B3LYP-D4/C-PCM with 12 explicit outer waters predicts that the monocation [As(OH)2(H2O)]⁺ in water solution (trigonal-pyramidal geometry, singlet state) has an average As–O distance to the hydroxo ligands of 1.785 Å, an average As–Ow bond distance of 1.939 Å, a mean number of solute–H···OH₂ hydrogen bonds to the outer waters of 4 and a mean number of hydrogen bonds donated to the solute by outer-shell water molecules of 2.5.